Simulation summary

Compound, Symmetry, Method, Vibrational free energy at 50 K [meV/atom], Vibrational free energy at 100 K [meV/atom], Vibrational free energy at 200 K [meV/atom], Vibrational free energy at 298 K [meV/atom], Vibrational free energy at 600 K [meV/atom], Vibrational free energy at 1000 K [meV/atom]
FePtSbO6, P-31c, r2SCAN+U, 74, 73, 66, 52, -24, -180